Q: What does hybrid DFT (HSE06) give for the complex formed by an In vacancy and an Al-on-Zn substitution in InGaZnO4 (P2/m) (alloy in an ordered configuration) (remark: Al_Zn–v_In can rearrange into a lower defect)?
A: The binding energy E_b for Fermi level in the middle of the gap (positive = bound) is 0.94 eV and the binding energy E_b for Fermi level at the conduction band minimum (positive = bound) is 0.94 eV.

Task: estimate the r2SCAN with HSE06 band edges result for a Ti-on-Ta substitution in weberite-type Y3TaO7 (C222_1) (at the allowed chemical potentials that minimize its formation energy) (remark: further charges may be stable).
Answer: defect formation energy at mid-gap -0.38 eV

Task: estimate the r2SCAN+rVV10 with HSE06 band edges result for Er vacancy in PrErH2Cl4 (P-6m2) (in equilibrium with the phases into which the crystal would decompose) (remark: further charges may be stable).
Answer: formation energy in the +1 charge state with the Fermi level at the valence band maximum 2.42 eV, formation energy in the 0 charge state with the Fermi level at the valence band maximum 5.33 eV, formation energy in the -1 charge state with the Fermi level at the valence band maximum 7.08 eV and formation energy in the -3 charge state with the Fermi level at the valence band maximum 17.18 eV

Q: What does DFT (r2SCAN) give for the LuNi2Si2 (103) surface (I4/mmm) (top layer Ni, then Si)?
A: The outward relaxation of surface Ni atoms relative to the slab center is -0.32 Å.

Task: estimate the DFT (r2SCAN) result for the orthorhombic WB (001) surface (top layer a half layer of WB, then WB).
Answer: outward relaxation of surface W atoms relative to the slab center -0.21 Å and outward relaxation of surface B atoms relative to the slab center -0.11 Å

Q: What does DFT (r2SCAN) give for a self-trapped hole in Cu3SbSe3 (Pnma) (remark: no self-trapped carrier was found)?
A: The polaron binding energy is 0.00 eV.

Q: What does DFT (r2SCAN) give for a dilute Ru impurity in tetragonal Mo2N (remark: it replaces Mo)?
A: The solution enthalpy at the solid solubility limit is 0.93 eV and the volume change is -0.8 Å³ per solute atom.

Task: estimate the r2SCAN with HSE06 band edges result for a P-on-Se substitution in skutterudite Rh2Ge3Se3 (Wyckoff position 18f (0.02, 0.19, 0.33), at the chemical potential limit most favorable to the defect).
Answer: defect formation energy at mid-gap -0.08 eV